Simulation summary

DFT-r2SCAN predicts that the neutral Ge vacancy (Vac_Ge) in V₆GeSb in Pm-3 (32-atom cell, from the pure elements) has a formation energy of 5.68 eV.
DFT-HSE06 gives a neutral Hg antisite on the As site (Hg_As) in Hg₂SnGeAs₄ in I-4 (32-atom cell, from the pure elements) (remark: doubtful: it includes the strain energy of another functional's geometry) a formation energy of 1.21 eV.